Simulation summary

4H-silicon carbide, pair made of interstitial F and a vanadium dopant on a Si site, 4H polytype, charge 0, on the Si site with 4 C at 1.89 to 1.90 Å, atom: V with 1 F at 1.90 Å and 4 C at 1.94 to 1.99 Å, part of the defect by PBEsol ΔSCF on r²SCAN geometries (remark: such values missed their lab check, which had only other elements; less sure, as charge may have moved towards the hole) => core-level shift of the V 2p binding energy, referenced to vanadium (V) substituting for Si in charge state +1 -0.30 eV